According to PBEsol, WMoReO9 in #156 (remark: doubtful: it includes the strain energy of another functional's geometry) has an energy of mixing ΔE_mix (reference states: ReW2O9 and ReMo2O9, both in space group P-3m1) of -0.464 meV per atom.